DFT results

Crystal; System; Method; Remark; Core-level C 1s binding energy (from the vacuum level of the adsorbate-free surface, calibrated to one measured line) [eV]
silanol-terminated SiO2 (α-cristobalite, (101) face) with 4.9 single ≡Si–OH sites per nm²; "C atom (in C7H9O2Si; bonded to H and 2 C; one of 5 alike) of the adsorbed product of the step O-SiPh(OMe)2* + H2O → O-SiPh(OH)(OMe)* + MeOH (earlier: SiPh(OMe)3 binds at O-H and loses OMe as MeOH), adsorbed at a surface density of 0.61 × 10¹⁴ per cm²"; r2SCAN ΔSCF on r2SCAN+rVV10 geometries; "its lab check passed, but had no case like this; the product may have lower forms"; 290.22